Sr4ZnCdBi4 [Cm, #8]
functional: MACE-MPA-0 (machine-learned potential)
remark: without LO-TO splitting
highest-frequency Γ mode without LO–TO splitting: 129 1/cm